First-principles data

Compound  Symmetry  Theory  Formation enthalpy [eV/atom]
CuPt2Ir  #47  PET-OMat-S (machine-learned potential)  0.0